Computed values

* reaction Ru(acac)3(g) + 4 SiH2I2(g) → RuSi(s) + SiI4(g) + 3 CH3CHO(g) + 2 CH3CCH(g) + 2 SiI2(g) + 3 CO(g) + 9/2 H2(g), acac: acetylacetonate: rev-vdW-DF2 (remark: this method missed its lab check, putting depositions too far uphill) ΔE_elec of reaction 9.61 eV, reaction Gibbs energy at 200 °C with all gaseous species at partial pressures of 1 bar 1.04 eV, reaction Gibbs energy at 300 °C with all gaseous species at partial pressures of 1 bar -0.55 eV, reaction Gibbs energy at 400 °C with all gaseous species at partial pressures of 1 bar -2.13 eV
* reaction Ir(EtCp)(chd)(g) + 9/2 CH3CH(CH3)OH(g) → Ir(s) + 9/2 CH3C(CH3)O(g) + 13/2 C2H4(g), chd: 1,3-cyclohexadiene: RPBE//rev-vdW-DF2 (remark: this method missed its lab check, putting depositions too far uphill) ΔE_elec of reaction 2.55 eV, reaction Gibbs energy at 200 °C with all gaseous species at partial pressures of 1 bar -3.02 eV, reaction Gibbs energy at 300 °C with all gaseous species at partial pressures of 1 bar -4.03 eV, reaction Gibbs energy at 400 °C with all gaseous species at partial pressures of 1 bar -5.04 eV
* reaction Ru(acac)3(g) + 3/4 AlH3(N(CH3)3)(g) → Ru(s) + 3/4 AlH3(g) + Hacac(g) + 19/4 C2H4(g) + 2 CO2(g) + 3/4 HCN(g), Hacac: acetylacetone (enol), acac: acetylacetonate: RPBE//rev-vdW-DF2 (remark: this method missed its lab check, putting depositions too far uphill) ΔE_elec of reaction 2.55 eV, reaction Gibbs energy at 200 °C with all gaseous species at partial pressures of 1 bar -3.75 eV, reaction Gibbs energy at 300 °C with all gaseous species at partial pressures of 1 bar -4.93 eV, reaction Gibbs energy at 400 °C with all gaseous species at partial pressures of 1 bar -6.09 eV
* the reaction Ti(N(CH3)2)4(g) + 4 SiH3Cl(g) → TiSi2(s) + 4 CH3NCH2(g) + 2 SiCl2(g) + 8 H2(g): RPBE//rev-vdW-DF2 (remark: this method missed its lab check, putting depositions too far uphill) ΔE_elec of reaction 6.54 eV, reaction Gibbs energy at 200 °C with all gaseous species at partial pressures of 1 bar 0.05 eV, reaction Gibbs energy at 300 °C with all gaseous species at partial pressures of 1 bar -1.10 eV, reaction Gibbs energy at 400 °C with all gaseous species at partial pressures of 1 bar -2.26 eV
* the reaction MoCp(CO)2(NO)(g) + 5 H2O2(g) → Mo(s) + 6 CO2(g) + CO(g) + 15/2 H2(g) + 1/2 N2(g): rev-vdW-DF2 (remark: this method missed its lab check, putting depositions too far uphill) ΔE_elec of reaction -13.48 eV, reaction Gibbs energy at 200 °C with all gaseous species at partial pressures of 1 bar -20.08 eV, reaction Gibbs energy at 300 °C with all gaseous species at partial pressures of 1 bar -21.14 eV, reaction Gibbs energy at 400 °C with all gaseous species at partial pressures of 1 bar -22.21 eV
* reaction Ni(dmap)2(g) + 1/2 Si2H6(g) → NiSi(s) + 2 CH3N(CH3)CH2C(CH3)O(g) + 5/2 H2(g), dmap: 1-dimethylamino-2-propoxide: optB88-vdW//rev-vdW-DF2 (remark: this method missed its lab check, putting depositions too far uphill) ΔE_elec of reaction 0.03 eV, reaction Gibbs energy at 200 °C with all gaseous species at partial pressures of 1 bar -2.70 eV, reaction Gibbs energy at 300 °C with all gaseous species at partial pressures of 1 bar -3.19 eV, reaction Gibbs energy at 400 °C with all gaseous species at partial pressures of 1 bar -3.68 eV
* reaction Ni(PF3)4(g) + 1/2 [Al(N(CH3)2)3]2(g) → NiAl(s) + 4 PF3(g) + 3 CH3NCH2(g) + 3/2 H2(g): r²SCAN+rVV10//rev-vdW-DF2 (remark: this method missed its lab check, putting depositions too far uphill) ΔE_elec of reaction 7.11 eV, reaction Gibbs energy at 200 °C with all gaseous species at partial pressures of 1 bar 1.05 eV, reaction Gibbs energy at 300 °C with all gaseous species at partial pressures of 1 bar -0.04 eV, reaction Gibbs energy at 400 °C with all gaseous species at partial pressures of 1 bar -1.12 eV
* the reaction NiCp(NO)(g) + 2 SiH4(g) → NiSi2(s) + 1/3 CpH(g) + 2/3 C2H2(g) + HCN(g) + CO(g) + 13/3 H2(g): optB88-vdW//rev-vdW-DF2 (remark: this method missed its lab check, putting depositions too far uphill) ΔE_elec of reaction 0.43 eV, reaction Gibbs energy at 200 °C with all gaseous species at partial pressures of 1 bar -2.65 eV, reaction Gibbs energy at 300 °C with all gaseous species at partial pressures of 1 bar -3.21 eV, reaction Gibbs energy at 400 °C with all gaseous species at partial pressures of 1 bar -3.79 eV
* overall reaction PtF6(g) + (5/6) Si3H8(g) = PtSi(s) + (3/2) SiF4(g) + (10/3) H2(g): r²SCAN+rVV10//rev-vdW-DF2 (remark: this method missed its lab check, putting depositions too far uphill) ΔE_elec of reaction -18.78 eV, reaction Gibbs energy at 200 °C with all gaseous species at partial pressures of 1 bar -20.22 eV, reaction Gibbs energy at 300 °C with all gaseous species at partial pressures of 1 bar -20.50 eV, reaction Gibbs energy at 400 °C with all gaseous species at partial pressures of 1 bar -20.77 eV
* the reaction 5 MoO2Br2(g) + 18 SiHCl3(g) + 18 H2(g) → Mo5Si3(s) + 5 SiBr2(g) + 10 SiO(g) + 54 HCl(g): r²SCAN+rVV10//rev-vdW-DF2 (remark: this method missed its lab check, putting depositions too far uphill) ΔE_elec of reaction 61.96 eV, reaction Gibbs energy at 200 °C with all gaseous species at partial pressures of 1 bar 41.44 eV, reaction Gibbs energy at 300 °C with all gaseous species at partial pressures of 1 bar 37.33 eV, reaction Gibbs energy at 400 °C with all gaseous species at partial pressures of 1 bar 33.26 eV
* reaction RhCp(CO)2(g) + 17/6 H2(g) → Rh(s) + 2/3 CpH(g) + 2 CO(g) + 5/3 CH4(g): rev-vdW-DF2 (remark: this method missed its lab check, putting depositions too far uphill) ΔE_elec of reaction -0.65 eV, reaction Gibbs energy at 200 °C with all gaseous species at partial pressures of 1 bar -0.87 eV, reaction Gibbs energy at 300 °C with all gaseous species at partial pressures of 1 bar -0.98 eV, reaction Gibbs energy at 400 °C with all gaseous species at partial pressures of 1 bar -1.07 eV
* the reaction 3 Rh(CH2CHCH2)3(g) + 4 SiH3CH3(g) → Rh3Si4(s) + 31/3 CH3CHCH2(g) + 7/2 H2(g): optB88-vdW//rev-vdW-DF2 (remark: this method missed its lab check, putting depositions too far uphill) ΔE_elec of reaction -8.14 eV, reaction Gibbs energy at 200 °C with all gaseous species at partial pressures of 1 bar -13.14 eV, reaction Gibbs energy at 300 °C with all gaseous species at partial pressures of 1 bar -14.19 eV, reaction Gibbs energy at 400 °C with all gaseous species at partial pressures of 1 bar -15.24 eV
* the reaction 1/2 [RhCl(PF3)2]2(g) + 2 AlI3(g) → RhAl(s) + AlClI2(g) + 2 PF3(g) + 2 I2(g): optB88-vdW//rev-vdW-DF2 (remark: this method missed its lab check, putting depositions too far uphill) ΔE_elec of reaction 1.75 eV, reaction Gibbs energy at 200 °C with all gaseous species at partial pressures of 1 bar -0.13 eV, reaction Gibbs energy at 300 °C with all gaseous species at partial pressures of 1 bar -0.48 eV, reaction Gibbs energy at 400 °C with all gaseous species at partial pressures of 1 bar -0.83 eV
* the reaction Co(acac)2(g) + SiHCl3(g) → CoSi(s) + 2/3 CH2CCHCCH(g) + 4/3 C2H4(g) + 4 CO(g) + 2 H2(g) + 3 HCl(g), acac: acetylacetonate: optB88-vdW//rev-vdW-DF2 (remark: this method missed its lab check, putting depositions too far uphill) ΔE_elec of reaction 10.16 eV, reaction Gibbs energy at 200 °C with all gaseous species at partial pressures of 1 bar 2.65 eV, reaction Gibbs energy at 300 °C with all gaseous species at partial pressures of 1 bar 1.31 eV, reaction Gibbs energy at 400 °C with all gaseous species at partial pressures of 1 bar -0.03 eV
* reaction Ir(EtCp)(cod)(g) + SiHCl3(g) + 7/2 H2(g) → IrSi(s) + cyclo[C(CHCH3)CHCHCHCH](g) + 2 C2H4(g) + C2H2(g) + 2 CH4(g) + 3 HCl(g), cod: 1,5-cyclooctadiene: optB88-vdW//rev-vdW-DF2 (remark: this method missed its lab check, putting depositions too far uphill) ΔE_elec of reaction 3.00 eV, reaction Gibbs energy at 200 °C with all gaseous species at partial pressures of 1 bar -0.25 eV, reaction Gibbs energy at 300 °C with all gaseous species at partial pressures of 1 bar -0.93 eV, reaction Gibbs energy at 400 °C with all gaseous species at partial pressures of 1 bar -1.59 eV
* reaction Sc(MeCp)3(g) + 3 AlH3(N(CH3)3)(g) → Al3Sc(s) + 3 cyclo[C(CH2)CHCHCHCH](g) + 3 N(CH3)3(g) + 6 H2(g): optB88-vdW//rev-vdW-DF2 (remark: this method missed its lab check, putting depositions too far uphill) ΔE_elec of reaction 6.05 eV, reaction Gibbs energy at 200 °C with all gaseous species at partial pressures of 1 bar 0.45 eV, reaction Gibbs energy at 300 °C with all gaseous species at partial pressures of 1 bar -0.57 eV, reaction Gibbs energy at 400 °C with all gaseous species at partial pressures of 1 bar -1.60 eV
* reaction 5 TaF5(g) + 37/4 SiHCl3(g) + 37/4 H2(g) → Ta5Si3(s) + 25/4 SiF4(g) + 111/4 HCl(g): RPBE//rev-vdW-DF2 (remark: this method missed its lab check, putting depositions too far uphill) ΔE_elec of reaction 12.30 eV, reaction Gibbs energy at 200 °C with all gaseous species at partial pressures of 1 bar 6.26 eV, reaction Gibbs energy at 300 °C with all gaseous species at partial pressures of 1 bar 5.00 eV, reaction Gibbs energy at 400 °C with all gaseous species at partial pressures of 1 bar 3.76 eV
* reaction Nb(CH3O)5(g) + 2 SiH4(g) → NbSi2(s) + 5 CO(g) + 23/2 H2(g): rev-vdW-DF2 (remark: this method missed its lab check, putting depositions too far uphill) ΔE_elec of reaction 9.20 eV, reaction Gibbs energy at 200 °C with all gaseous species at partial pressures of 1 bar -0.84 eV, reaction Gibbs energy at 300 °C with all gaseous species at partial pressures of 1 bar -2.52 eV, reaction Gibbs energy at 400 °C with all gaseous species at partial pressures of 1 bar -4.22 eV
* reaction Co(acac)3(g) + 2 SiH3Cl(g) → CoSi2(s) + 2 CH3CCH(g) + 3 CH2CO(g) + 3 CO(g) + 11/2 H2(g) + 2 HCl(g), acac: acetylacetonate: optB88-vdW//rev-vdW-DF2 (remark: this method missed its lab check, putting depositions too far uphill) ΔE_elec of reaction 13.56 eV, reaction Gibbs energy at 200 °C with all gaseous species at partial pressures of 1 bar 3.11 eV, reaction Gibbs energy at 300 °C with all gaseous species at partial pressures of 1 bar 1.26 eV, reaction Gibbs energy at 400 °C with all gaseous species at partial pressures of 1 bar -0.59 eV
* reaction 5 Ni(EtCp)2(g) + 3 AlI3(g) → Ni5Al3(s) + 10 cyclo[C(CHCH3)CHCHCHCH](g) + 5 H2(g) + 9/2 I2(g): r²SCAN+rVV10//rev-vdW-DF2 (remark: this method missed its lab check, putting depositions too far uphill) ΔE_elec of reaction 14.86 eV, reaction Gibbs energy at 200 °C with all gaseous species at partial pressures of 1 bar 5.79 eV, reaction Gibbs energy at 300 °C with all gaseous species at partial pressures of 1 bar 4.22 eV, reaction Gibbs energy at 400 °C with all gaseous species at partial pressures of 1 bar 2.63 eV
* MoCl4(g) + 6 SiH2Cl2(g) → MoSi2(s) + 4 SiCl4(g) + 6 H2(g): RPBE//rev-vdW-DF2 (remark: this method missed its lab check, putting depositions too far uphill) ΔE_elec of reaction -3.16 eV, reaction Gibbs energy at 200 °C with all gaseous species at partial pressures of 1 bar -4.00 eV, reaction Gibbs energy at 300 °C with all gaseous species at partial pressures of 1 bar -4.13 eV, reaction Gibbs energy at 400 °C with all gaseous species at partial pressures of 1 bar -4.27 eV
* the reaction TaCp(CO)4(g) + 2 SiH4(g) → TaSi2(s) + 5/3 CH3CHCH2(g) + 4 CO(g) + 3/2 H2(g): optB88-vdW//rev-vdW-DF2 (remark: this method missed its lab check, putting depositions too far uphill) ΔE_elec of reaction 1.31 eV, reaction Gibbs energy at 200 °C with all gaseous species at partial pressures of 1 bar -1.48 eV, reaction Gibbs energy at 300 °C with all gaseous species at partial pressures of 1 bar -2.08 eV, reaction Gibbs energy at 400 °C with all gaseous species at partial pressures of 1 bar -2.67 eV
* the reaction Al(CH3CH(CH2)CH3)3(g) + Co(Me-amd)2(g) → CoAl(s) + CH3CH(CH3)CH3(g) + 2 CH3C(CH2)CH3(g) + 1/4 CH3CCH(g) + 13/4 CH3CN(g) + 3/4 HCN(g) + 15/4 H2(g), Me-amd: N,N'-dimethylacetamidinate: RPBE//rev-vdW-DF2 (remark: this method missed its lab check, putting depositions too far uphill) ΔE_elec of reaction 1.69 eV, reaction Gibbs energy at 200 °C with all gaseous species at partial pressures of 1 bar -5.46 eV, reaction Gibbs energy at 300 °C with all gaseous species at partial pressures of 1 bar -6.71 eV, reaction Gibbs energy at 400 °C with all gaseous species at partial pressures of 1 bar -7.95 eV
* the reaction Ti(N(CH3)2)3Cp(g) + 13/2 [AlH(CH3)2]2(g) → Al3Ti(s) + Al(CH3)2Cp(g) + 9 Al(CH3)3(g) + 3 HCN(g) + 19/2 H2(g): RPBE//rev-vdW-DF2 (remark: this method missed its lab check, putting depositions too far uphill) ΔE_elec of reaction 8.21 eV, reaction Gibbs energy at 200 °C with all gaseous species at partial pressures of 1 bar -3.79 eV, reaction Gibbs energy at 300 °C with all gaseous species at partial pressures of 1 bar -5.97 eV, reaction Gibbs energy at 400 °C with all gaseous species at partial pressures of 1 bar -8.15 eV
* the reaction 5/6 NbSi2(s) + Nb(CH3)3Cl2(g) → 11/6 NbC(s) + 7/6 SiC(s) + 1/2 SiCl4(g) + 9/2 H2(g): RPBE//rev-vdW-DF2 (remark: this method missed its lab check, putting depositions too far uphill) ΔE_elec of reaction 0.00 eV, reaction Gibbs energy at 200 °C with all gaseous species at partial pressures of 1 bar -2.62 eV, reaction Gibbs energy at 300 °C with all gaseous species at partial pressures of 1 bar -3.00 eV, reaction Gibbs energy at 400 °C with all gaseous species at partial pressures of 1 bar -3.38 eV
* reaction 9/13 Al3Ta(s) + Al(CH3)3(g) → 10/13 Al4C3(s) + 9/13 TaC(s) + 9/2 H2(g): r²SCAN+rVV10//rev-vdW-DF2 (remark: this method missed its lab check, putting depositions too far uphill) ΔE_elec of reaction 0.10 eV, reaction Gibbs energy at 200 °C with all gaseous species at partial pressures of 1 bar -2.12 eV, reaction Gibbs energy at 300 °C with all gaseous species at partial pressures of 1 bar -2.41 eV, reaction Gibbs energy at 400 °C with all gaseous species at partial pressures of 1 bar -2.71 eV
* the reaction Ru(chd)(CO)3(g) + 8 Al(CH3)3(g) → RuAl6(s) + 2 AlH(CH3)2(g) + C6H6(g) + 3 CO(g) + 20 CH3(g), chd: 1,3-cyclohexadiene: optB88-vdW//rev-vdW-DF2 (remark: this method missed its lab check, putting depositions too far uphill) ΔE_elec of reaction 37.02 eV, reaction Gibbs energy at 200 °C with all gaseous species at partial pressures of 1 bar 24.01 eV, reaction Gibbs energy at 300 °C with all gaseous species at partial pressures of 1 bar 21.74 eV, reaction Gibbs energy at 400 °C with all gaseous species at partial pressures of 1 bar 19.49 eV
* reaction RhH(PF3)4(g) + 1/2 Si2H6(g) → RhSi(s) + 4 PF3(g) + 2 H2(g): RPBE//rev-vdW-DF2 (remark: this method missed its lab check, putting depositions too far uphill) ΔE_elec of reaction -0.10 eV, reaction Gibbs energy at 200 °C with all gaseous species at partial pressures of 1 bar -3.41 eV, reaction Gibbs energy at 300 °C with all gaseous species at partial pressures of 1 bar -4.02 eV, reaction Gibbs energy at 400 °C with all gaseous species at partial pressures of 1 bar -4.64 eV
* reaction 13 Al(CH3CH(CH2)CH3)3(g) + 3 TiF4(g) → Ti3Al(s) + 12 Al(CH3CH(CH2)CH3)2F(g) + 15/2 CH3CH(CH3)CH3(g) + 15/2 CH3C(CH2)CH3(g): RPBE//rev-vdW-DF2 (remark: this method missed its lab check, putting depositions too far uphill) ΔE_elec of reaction -3.70 eV, reaction Gibbs energy at 200 °C with all gaseous species at partial pressures of 1 bar -12.85 eV, reaction Gibbs energy at 300 °C with all gaseous species at partial pressures of 1 bar -14.69 eV, reaction Gibbs energy at 400 °C with all gaseous species at partial pressures of 1 bar -16.49 eV
* reaction 3/2 Mo(s) + O3(g) → 3/2 MoO2(s): RPBE//rev-vdW-DF2 (remark: not checked against measurements) ΔE_elec of reaction -9.26 eV, reaction Gibbs energy at 200 °C with all gaseous species at partial pressures of 1 bar -8.18 eV, reaction Gibbs energy at 300 °C with all gaseous species at partial pressures of 1 bar -7.97 eV, reaction Gibbs energy at 400 °C with all gaseous species at partial pressures of 1 bar -7.76 eV
* reaction TiSi(s) + SiH4(g) → TiSi2(s) + 2 H2(g): rev-vdW-DF2 (remark: not checked against measurements) ΔE_elec of reaction -0.32 eV, reaction Gibbs energy at 200 °C with all gaseous species at partial pressures of 1 bar -0.86 eV, reaction Gibbs energy at 300 °C with all gaseous species at partial pressures of 1 bar -0.96 eV, reaction Gibbs energy at 400 °C with all gaseous species at partial pressures of 1 bar -1.06 eV
* reaction Ir(acac)3(g) + Al(CH3)3(g) → IrAl(s) + 6 C2H4(g) + 6 CO(g) + 3 H2(g), acac: acetylacetonate: RPBE//rev-vdW-DF2 (remark: this method missed its lab check, putting depositions too far uphill) ΔE_elec of reaction 6.70 eV, reaction Gibbs energy at 200 °C with all gaseous species at partial pressures of 1 bar -3.82 eV, reaction Gibbs energy at 300 °C with all gaseous species at partial pressures of 1 bar -5.72 eV, reaction Gibbs energy at 400 °C with all gaseous species at partial pressures of 1 bar -7.62 eV